DFT results

* Cs2TiWN4 in I-4: HSE06 theoretical energy gap 2.5 eV
* Mo₂IrO₆ in P3̄m1, at 10 gigapascals: r2SCAN+SOC (remark: not the ground state) theoretical energy gap 0.0 eV
* PtRhNiAl₃ in I4/mmm: HSE06 theoretical energy gap 0.0 eV
* LaNa₂BiS₄ in P1̄, uniaxially strained by -3% along [001]: HSE06 theoretical energy gap 3.1 eV
* Al6Si5 in R-3c: PBEsol theoretical energy gap 0.5 eV
* La₂PbZrO₆ in R3: LDA theoretical energy gap 3.0 eV
* Sc₂HfAs₃ in I4/mmm: LDA (VWN) theoretical energy gap 0.0 eV
* Ba₃CdO₄ in Cmmm, at the lattice parameters of Ba₃SrO₄: r2SCAN theoretical energy gap 1.7 eV